crystal  space group  theory  remark  mixing energy relative to AlSCl and AlSeCl in the P3m1 structure [meV/atom]
Al₂SeSCl₂  Pm  SG4  doubtful: it includes the strain energy of another functional's geometry  2.153